Computed values

LAK on r²SCAN geometries gives a Ga atom (neighbours O at 1.85, 1.86, 1.86 and 2.00 Å; nearest metal In at 3.15 Å; 2.04 Å from the defect) at an O vacancy (charge +1; the missing O was bonded to 3 Ga; nearest metals Ga at 1.8 Å, Ga at 2.0 Å, Ga at 2.2 Å, Zn at 2.9 Å and Ga at 2.9 Å) in amorphous 1:4:1 indium-gallium-zinc oxide (remark: a learned potential made the glass; it may ionize in a larger cell; this form is never the stable one in HSE06) a s contribution to the local spin moment in the PAW sphere of 0.007 electrons, a p-orbital spin population in the atom's PAW sphere of 0.002 electrons and a d-projected spin population within the atomic PAW sphere of 0.000 electrons.
HSE06-D3(BJ)//r²SCAN+rVV10 gives the reaction W(CO)6 → W(CO)5* + CO at a full inhibitor layer of (dimethylamino)trimethylsilane (bound by SiMe3(NMe2) + H* → SiC3H9* + C2H7N; 2.8 per nm²) on amorphous SiO2 with 4.1×10¹⁴ OH/cm² (slab cell with a surface area of 1.45 nm²) (remark: not checked against measurements; an unconfirmed saddle; one patch of a glass that a learned potential made; the slab has a lower form) an energy of the transition state with respect to the separated reactants of 1.60 eV, a surface reaction barrier starting from the adsorbed state of 2.24 eV and an ETS(inhibited) − ETS(uninhibited), each at its best site of 1.15 eV.
optB88-vdW//rev-vdW-DF2 gives CH3CH2CH2* → CH3CH2CH* + H* on Pt(111) (remark: not checked against measurements) a surface reaction energy ΔE, each adsorbate in its own cell of 0.08 eV.
transition-state theory on r²SCAN+rVV10 predicts that the reaction Si-H + H2 → Si-H + H2 of one molecule with one Si-H bond in hydrogenated amorphous silicon nitride (a-SiN:H, 20 at.% H, Si44N62H26 supercell) (scissile bond 1.48 Å, one site picked for a low-lying TS, Si reaction center bound to 1 H and 3 N, departing H bound to 1 Si) (remark: not checked against measurements; the glass is a bond-switching model; other bonds change too; no tunnelling or back reaction) has a log10 of the attempt frequency in s⁻¹ at 900 °C, including the zero-point energy factor of 9.2.
HISS predicts that H_i near the a-SiO2/a-InGaZnO4 interface (host a-InGaZnO4, depth from interface 2: 6.0 Å, bonded neighbors: 1 O at q = +1, 1 In and 1 Zn at q = -1, Fermi level: VBM of a-InGaZnO4, reservoir: H2 molecules) (remark: one site in one model; not converged with the cell's size; not checked against measurements) has a defect formation energy in charge state -1 of 4.66 eV.
r²SCAN+rVV10 predicts that an isolated slab with 3 metal-atom layers built from bulk P21/c HfO2 in the (111) orientation (clean surface) (remark: not checked against measurements) has a layer-resolved ECoN averaged over both slab faces, cation layer 1 from the surface of 5.5 and a layer-resolved ECoN averaged over both slab faces, cation layer 2 from the surface of 6.7.
scalar-relativistic PBE0 predicts that a free pair of neutral zinc and mercury atoms (most stable electronic state found, E = 0 for the dissociated atoms) (remark: not checked against measurements) has a two-body interaction energy at 2.4 Å separation of 0.525 eV, a two-body interaction energy at 2.6 Å separation of 0.199 eV and a two-body interaction energy at 2.8 Å separation of 0.054 eV.
RPBE on r²SCAN+rVV10 geometries gives one Ir atom on a substrate-free 1T-HfS2 single layer with an isolated S vacancy in the upper atomic plane of S (remark: the same calculation in r2SCAN+rVV10 missed its lab check) an adsorption energy at the most stable site, relative to the isolated atom (positive = bound) of 5.50 eV, an ETS (through-sheet penetration, free atom = 0) of -3.60 eV, an energy at the most stable site relative to an adatom on the pristine sheet of -1.36 eV and an energy at the through-sheet saddle point with respect to an adatom on the defect-free sheet of 0.53 eV.
transition-state theory on r²SCAN-D4//PBE0-D3(BJ) predicts that the gas-phase reaction HfMe4 + H2S → HfMe3(SH) + CH4 (remark: not checked against measurements; the barrier from the reactants' complex may be much higher) has a log10 of the pseudo-first-order rate constant in s⁻¹ at 100 Pa of co-reactant and 200 °C of 1.5, a log10 of the pseudo-first-order rate constant in s⁻¹ at 100 Pa of co-reactant and 300 °C of 1.8 and a log10 of the pseudo-first-order rate constant in s⁻¹ at 100 Pa of co-reactant and 400 °C of 2.1.
PBEsol ΔSCF on r²SCAN+rVV10 geometries gives a Ru atom (bonded to 10 C, and to Al of the surface) of intact adsorbed Ru(EtCp)2 on clean α-Al2O3(0001) slab (adsorption density 0.73 nm⁻²) (remark: its lab check passed, but had no case like this; its calibration, in a metal, may not carry over; less sure for a transition metal in a compound) a BE(Ru 3d5/2) relative to E_vac of the surface prior to adsorption (single-line experimental calibration) of 286.06 eV.
ωB97M-V/SMD//B3LYP-D4 with no outer waters predicts that Ni(C2H4N4)(H2O)5²⁺ (aq) (octahedral, triplet, ligand bound by 1 ring N, protonated at ring N; ligand, in any protonation state: 3-amino-1,2,4-triazole) has an IAO charge on Ni of 1.39 e, an intrinsic atomic orbital charge on the 3-amino-1,2,4-triazole ligand of 0.12 e, a mean IAO charge of the aqua ligands of 0.10 e, a max q_IAO(H) of 0.436 e and a spin density condensed to the nickel atom of 1.77.
HSE06 on r²SCAN geometries gives an In atom (bonded to 4 O; to 5 O without the defect; 2.57 Å from the defect) at an O vacancy (charge 0; the missing O was bonded to 4 In; nearest metals In at 2.1 Å, In at 2.2 Å, In at 2.6 Å, In at 2.7 Å and Zn at 3.3 Å) in a-In-Zn-O (cation ratio In:Zn = 5:1) (remark: such values missed their lab check, which had only other elements; a learned potential made the glass; the structure isn't a minimum in HSE06) a C_Q (e²qQ/h) of ¹¹⁵In of 370 MHz.